DFT results

compound & space group & case & functional & maximum first-shell Ca–neighbour separation r_max [Å] & average lateral strain [%] \\
\hline
Ca₂GeS₄ & No. 11 & uniaxial strain ε = -1.2% along [001] & HSE06 & 2.972 & 0.330 \\